We ran HSE06 on Zr2PdSb3 (P-4m2) (+3% (001) biaxial strain, out-of-plane dimension fixed) and found that its electronic density of states near the Fermi level (within about 0.2 eV) is 0.422 states/eV per atom, its E(ε) − E(0) is 29.35 meV atom⁻¹ and its mean biaxial stress (tension positive) is 6.519 GPa.
When Fe5Ge (P-3m1) is calculated with HSE06, the electronic density of states near the Fermi level (within about 0.2 eV) is 0.199 states/eV per atom, the spin polarization near the Fermi level is 17.33 %, the Hill shear modulus is 65.71 GPa, the aggregate Young's modulus Y (VRH) is 171.8 GPa, the C11 is 275.8 GPa and the C12 is 104.1 GPa.
We ran rev-vdW-DF2 on TiMoSi4 (F222) and found that its electronic density of states near the Fermi level (within about 0.2 eV) is 0.351 states/eV per atom.
When Ta2Mo (P4/mmm) is calculated with optB88-vdW, the electronic density of states near the Fermi level (within about 0.2 eV) is 0.945 states/eV per atom.
We ran PBEsol on Ta4CN (C2/m) and found that its electronic density of states near the Fermi level (within about 0.2 eV) is 0.378 states/eV per atom, its Hill shear modulus is 142.7 GPa, its aggregate Young's modulus Y (VRH) is 366.2 GPa, its Hill-averaged Poisson ratio is 0.283, its polycrystalline longitudinal sound velocity is 5.516 km/s and its S-wave velocity of the polycrystalline material is 3.035 km/s.
When Y3InS (Pm-3m) is calculated with PBEsol, the electronic density of states near the Fermi level (within about 0.2 eV) is 0.470 states/eV per atom, the Hill shear modulus is 41.48 GPa, the aggregate Young's modulus Y (VRH) is 104.3 GPa, the C11 is 181.5 GPa, the C12 is 17.00 GPa and the C44 is 25.24 GPa.
We ran optPBE-vdW on Y2Cu3Ga (Cm) and found that its electronic density of states near the Fermi level (within about 0.2 eV) is 0.661 states/eV per atom.
When Zr3CuZn2 (P4/mmm) is calculated with WC, the electronic density of states near the Fermi level (within about 0.2 eV) is 0.803 states/eV per atom.
We ran r²SCAN+rVV10 on Zr2GaC (R3m) and found that its electronic density of states near the Fermi level (within about 0.2 eV) is 0.312 states/eV per atom and its average band velocity magnitude at E_F is 5.277 10⁵ m/s.
We ran r²SCAN on Sc2AgGa3 (Pmm2) and found that its electronic density of states near the Fermi level (within about 0.2 eV) is 0.512 states/eV per atom.
We ran PBEsol on HfWAu8 (Cmmm) and found that its electronic density of states near the Fermi level (within about 0.2 eV) is 0.516 states/eV per atom, its Hill shear modulus is 44.08 GPa, its aggregate Young's modulus Y (VRH) is 122.3 GPa, its Hill-averaged Poisson ratio is 0.388, its polycrystalline longitudinal sound velocity is 3.571 km/s and its S-wave velocity of the polycrystalline material is 1.530 km/s.
We ran AM05 on TaPdIn (Cmcm) and found that its electronic density of states near the Fermi level (within about 0.2 eV) is 0.435 states/eV per atom.